Computed values

compound, symmetry, theory, result, experiment
Rb2Nb3Tc3Te6, No. 6, r2SCAN meta-GGA, volume 29.0 Å³/atom, -
beta-osmium tetraphosphide, No. 2, r2SCAN meta-GGA, formation energy -0.47 eV/atom, -
Zr3N3SBr, Cmcm, r2SCAN meta-GGA, formation energy -1.84 eV/atom, -
cobalt metal (Co), No. 213, r2SCAN meta-GGA, formation energy 0.05 eV/atom, "Co (β, fcc, Fm-3m): formation enthalpy 0.11 kcal/mol (298 K, relative to α hexagonal Co)"